(001) Al$_{4}$SiO$_{8}$ surface (C2/m, #12), d$_{slab}$ = 22.3 Å
functional: rigid-ion Morse (force field)
surface energy per unit area: 2.61 J m-2

(010) Sc$_{2}$TaNbO$_{8}$ surface (Cmmm, #65), d$_{slab}$ = 10.4 Å
functional: DFT (PBEsol)
remark: doubtful: it includes the strain energy of another functional's geometry
surface energy per unit area: 0.62 J m-2

beta-brass (CuZn) (Pm-3m, #221), (110) face, d$_{slab}$ = 8.4 Å
functional: DFT (PBE)
surface energy per unit area: 1.09 J m-2

(11-20) ordered AlP$_{0.5}$Sb$_{0.5}$ surface (P3m1, #156), d$_{slab}$ = 6.1 Å
functional: PBE+D3(BJ)
remark: doubtful: it includes the strain energy of another functional's geometry
surface energy per unit area: 0.75 J m-2

(11-20) ordered Ta$_{0.25}$Nb$_{0.75}$C surface (R-3m, #166), d$_{slab}$ = 6.3 Å
functional: PET-OMat-S (machine-learned potential)
surface energy per unit area: 2.82 J m-2

B2 NiAl (Pm-3m), (110) surface, 16.2 Å film
functional: PET-OMat-S (machine-learned potential)
surface energy per unit area: 1.57 J m-2

(110) Ti$_{4}$CN$_{3}$ surface (P4/mmm, #123), d$_{slab}$ = 8.5 Å
functional: DFT-LDA
remark: doubtful: it includes the strain energy of another functional's geometry
surface energy per unit area: 1.87 J m-2

Fe3Ni (Fm-3m), (110) surface, 7.9 Å film
functional: DFT (PBEsol)
surface energy per unit area: 2.48 J m-2

(100) Ni$_{2}$GaAs surface (Pmn2$_{1}$, #31), d$_{slab}$ = 5.2 Å
functional: PET-OMat-S (machine-learned potential)
surface energy per unit area: 1.22 J m-2

(110) β-Sn surface (I4$_{1}$/amd, #141), d$_{slab}$ = 12.4 Å
functional: PW91
remark: doubtful: it includes the strain energy of another functional's geometry
surface energy per unit area: 0.46 J m-2
experimental value: Sn (I41/amd): mean surface energy = 0.69 J/m²

(0001) AlP surface (R-3m, #166), d$_{slab}$ = 19.7 Å
functional: revTPSS
surface energy per unit area: 1.58 J m-2

(001) rock-salt CsCl surface, d$_{slab}$ = 3.5 Å
functional: WC
remark: doubtful: it includes the strain energy of another functional's geometry
surface energy per unit area: 0.10 J m-2

SrPdZnSi2 (I-4m2), (100) surface, 6.4 Å film
functional: DFT (PBE)
surface energy per unit area: 1.00 J m-2

(010) orthorhombic Mo$_{2}$NiB$_{2}$ surface, d$_{slab}$ = 6.7 Å
functional: SevenNet-l3i5 (machine-learned potential)
surface energy per unit area: 2.99 J m-2

(010) ordered Hf$_{0.5}$Ti$_{0.5}$O$_{2}$ surface (P2$_{1}$2$_{1}$2, #18), d$_{slab}$ = 7.6 Å
functional: DFT (PBEsol)
surface energy per unit area: 1.42 J m-2

(111) PtIn$_{2}$ surface (Fm-3m, #225), d$_{slab}$ = 14.7 Å
functional: DFT (PBEsol)
surface energy per unit area: 0.87 J m-2